First-principles data

1. α-cristobalite SiO2(101) with 4.9 single silanols per nm², bis(ethylcyclopentadienyl)ruthenium adsorbed on a full inhibitor layer of (dimethylamino)trimethylsilane (bound by SiMe3(NMe2) + H* → SiC3H9* + C2H7N; 2.5 per nm²), 1.63 nm² cell: optB88-vdW//r²SCAN+rVV10 (remark: not checked against measurements) energy of molecular adsorption, with negative values meaning bound -0.83 eV
2. bare W(110) surface, HfCl4 adsorbed on a full inhibitor layer of butyltrihydroxysilane (bound by Si(nBu)(OH)3 → SiC4H11O3* + ½ H2; 5.4 per nm²), less one molecule per cell,, supercell area of 1.48 nm²: optB88-vdW//r²SCAN+rVV10 (remark: not checked against measurements; the reference layer relaxed to a lower form) energy of molecular adsorption, with negative values meaning bound -0.54 eV